Crystal & Symmetry & System & Theory & Remark & Result \\
\hline
α-cristobalite SiO2(101) with 4.9 single silanols per nm² & - & band of the Si-O stretch of OH bonded to Hf and Si (one mode per cell) at the reacting site after the step O-HfCl3* + iPrOH → O-HfCl2(OiPr)* + HCl (earlier: HfCl4 binds at O-H and loses Cl as HCl), 1.6 nm² cell & PBEsol & not checked against measurements; another conformer than in r2SCAN+rVV10; the product may have lower forms; rough, from few k-points & sum of the two in-plane components of the infrared intensity per cell 260 km/mol \\
theta-alumina & C2/m, No. 12 & V$_{O}$–V$_{O}$ pair, charge +1, spin 1/2, on the O site with 3 Al at a mean 1.83 Å and the O site with 3 Al at a mean 1.79 Å, about C1 symmetry, nucleus: Al with 3 O at 1.77 to 1.82 Å, 2.62 Å from the atom with the most spin & HSE06 & this charge is never the stable one & aluminum-27 nuclear quadrupole coupling eQV_zz/h 9.87 MHz; electric field gradient asymmetry parameter 0.13; Voronoi spin population of the atom 0.082 electrons; l = 0 projected spin population in the atom's PAW sphere 0.014 electrons; integrated p spin density inside the atomic PAW sphere 0.016 electrons; integrated d spin density inside the atomic PAW sphere 0.001 electrons \\